According to GGA-PBEsol, Sr3CdS4 (Pm-3m, #221) has a longitudinal speed of sound in a polycrystal of 4.899 km/s, a transverse speed of sound in a polycrystal of 2.800 km/s and an elastic Debye temperature of 316.6 K.